Task: estimate the DD-PBE0 on HSE06 geometries result for O_{C}–Ga_{Si} in 4H-SiC (space group #186) (4H polytype, charge 0, spin 1/2, on the hexagonal site of Si and the quasi-cubic site of C, about C1 symmetry, nucleus: Si with 4 C at 1.88 to 1.90 Å, 2.88 Å from the atom with the most spin).
Answer: net spin on the atom (in its Voronoi cell) 0.036 electrons

Task: estimate the r2SCAN on HSE06 geometries result for H_{i}–Ta_{Hf} in monoclinic HfO2 (space group #14) (charge -1, spin 1/2, about C1 symmetry, nucleus: Hf with 7 O at 2.06 to 2.23 Å, 3.95 Å from the atom with the most spin).
Answer: net spin on the atom (in its Voronoi cell) 0.005 electrons

Q: What does r2SCAN on HSE06 geometries give for Bi on Si's site next to Se on Si's site in diamond cubic Si (space group Fd-3m) (charge 0, spin 1/2, about C3v symmetry, nucleus: Si with 4 Si at 2.35 to 2.36 Å, 3.85 Å from the atom with the most spin, mean of 3 alike) (remark: probably depends on the cell's size)?
A: The net spin on the atom (in its Voronoi cell) is 0.011 electrons.